DFT results

PET-MAD-S 1.6 (machine-learned potential) predicts that K2CuNbSe4 (Fddd) has a ΔEf of -1.12 eV per atom.

TM predicts that Y2Sc6SbAs7 (Imm2) (remark: doubtful: it includes the strain energy of another functional's geometry) has a ΔEf of -1.39 eV per atom.

DFT-HSE06 predicts that Cs2AgCl7 (I4/mmm) has a ΔEf of -0.99 eV per atom.

DFT-HSE06 gives TaVSi (P4/nmm) (remark: doubtful: it includes the strain energy of another functional's geometry) a ΔEf of -0.73 eV per atom.

DFT (LDA) predicts that Cd4SeS2Te (Cm) has a ΔEf of -0.53 eV per atom.

DFT (LDA) predicts that ZrW2O8 (C2/c) (remark: doubtful: it includes the strain energy of another functional's geometry) has a ΔEf of -2.85 eV per atom.

DFT-PBEsol gives Pu2ZnPd3 (R-3m) a ΔEf of -0.65 eV per atom.

PET-OMat-S (machine-learned potential) gives NiPd3Au3Al (C2/c) a ΔEf of -0.29 eV per atom.

DFT-r2SCAN gives Rh4As4Te3Se (R3) a ΔEf of -0.57 eV per atom.

PET-OMat-S (machine-learned potential) gives V4MoRh5 (P4/mmm) a ΔEf of -0.33 eV per atom.

vdW-DF-C09 gives Ni6TiGe4 (P-6m2) (remark: doubtful: it includes the strain energy of another functional's geometry) a ΔEf of -0.33 eV per atom.

DFT-r2SCAN predicts that CoRu3Ni4Si4 (Pm) has a ΔEf of -0.48 eV per atom.

rev-vdW-DF2 gives MgOsO4 (Cmmm) (remark: doubtful: it includes the strain energy of another functional's geometry) a ΔEf of -1.72 eV per atom.

DFT-HSE06 predicts that Ga4SiGeTe2 (I-4) has a ΔEf of -0.23 eV per atom.

DFT (LDA) predicts that ScZr3In3 (P63/m) (remark: doubtful: it includes the strain energy of another functional's geometry) has a ΔEf of -0.30 eV per atom.

N12 predicts that Sr2SnO4 (P42/ncm) has a ΔEf of -2.36 eV per atom.